filled skutterudite Os4LaSb12 | r2SCAN | Bader partial charge averaged over La sites 1.60 e | Bader partial charge averaged over Os sites -0.71 e | Bader partial charge averaged over Sb sites 0.10 e
SrBa2Te2 (space group P4/mbm) | r2SCAN+rVV10 | interband part of Im ε(ω) at a photon energy of 0.5 eV 12 | interband part of Im ε(ω) at a photon energy of 0.75 eV 13 | interband part of Im ε(ω) at a photon energy of 1 eV 11 | interband part of Im ε(ω) at a photon energy of 1.25 eV 9.0 | interband part of Im ε(ω) at a photon energy of 1.5 eV 4.2 | interband part of Im ε(ω) at a photon energy of 2 eV 4.5